Q: What does GW (G₀W₀@PBEsol) give for SnSi5C6 (P3m1)?
A: The calculated band gap E_g is 1.5 eV.

Q: What does DFT-PBE give for Ga2BAs3 (Imm2, No. 44)?
A: The calculated band gap E_g is 0.5 eV.